Simulation summary

| crystal | symmetry | system | theory | remark | result |
|---|---|---|---|---|---|
| amorphous gallium-zinc oxide (2:1 Ga:Zn) | - | Ga atom (with a share of the trapped electrons; neighbours O at 1.87, 1.89 and 1.91 Å; nearest metal Ga at 2.42 Å; 1.74 Å from the defect) at an O vacancy holding one H (charge -1; as H on metal; the missing O was bonded to 3 Ga; nearest metals Ga at 1.5 Å, Ga at 1.7 Å, Ga at 2.1 Å, Zn at 3.6 Å and Ga at 3.6 Å) | LAK ΔSCF on r²SCAN geometries | not checked against measurements; a learned potential made the glass; metals trap two of the electrons; without the cell's charged background, about 0.2 eV higher per unit of positive charge | XPS chemical shift ΔE_b of the Ga 2p level relative to its mean in the defect-free film -0.80 eV |
| wurtzite AlN | P63mc | Ga on Al's site next to a vacancy of Al, charge 0, spin 3/2, about Cs symmetry, nucleus: N with 3 Al at 1.86 Å, 3.37 Å from the atom with the most spin | r²SCAN on HSE06 geometries | in a test radical the isotropic part was over 25% off the all-electron value | ¹⁴N Fermi contact hyperfine constant 14.8 MHz; dipolar hyperfine coupling T of ¹⁴N (A∥ = A_iso + 2T) 8.90 MHz |
| aqueous [Pd(NO3)2(H2O)2] | - | square planar, singlet, ligand bound by 2 O; ligand, in any protonation state: nitrate | B3LYP-D4/C-PCM with 12 explicit outer waters | - | avg. d(Pd–O_ligand) 2.026 Å; mean bond length ⟨Pd–O_w⟩ 2.035 Å; number of hydrogen bonds donated to outer-sphere water molecules 4; number of hydrogen bonds donated to the solute by outer-shell water molecules 5 |
| second intermediate in the aqueous cleavage of the Ge-Si bond of Ge(OH)2-Si on an edge of a ten-atom cage cut from silicon and capped with H, as on a (100) face, with Si elsewhere (a cluster model of SiGe) by OH⁻ | - | 3 further explicit waters, etchant at 1 mol/L, associative path; at this point: with the bond broken and a new group on the center | ωB97M-V/SMD//B3LYP-D4 | - | central Ge atomic charge (IAO) 1.36 e; partial charge on the leaving silicon from intrinsic atomic orbital analysis -0.42 e |